Calculated properties

We ran DFT-PBEsol on Li8HfO6 [R-3] (+3.6% biaxial strain in the (0001) plane, other dimensions held) (remark: doubtful) and found that its calculated band gap Eg is 5.03 eV. We ran DFT-r2SCAN on Al2PSb [R3m] (+3.6% shear, axes [1-100] and [11-20]) and found that its lowest Γ-point phonon frequency excluding acoustic modes (imaginary reported as negative) is 78.64 cm^-1. We ran PBEsol+SOC on PtZnGe2 [P-3m1] (in the PtZnSn2 lattice) and found that its total density of states (TDOS) at EF is 0.421 states/eV per atom and its mean Fermi velocity ⟨vF⟩ is 6.771 10⁵ m/s. When In2TaNbO8 [I-4m2] is calculated with MACE-MPA-0 (machine-learned potential), the lowest Γ-point phonon frequency excluding acoustic modes (imaginary reported as negative) is -59.44 cm^-1.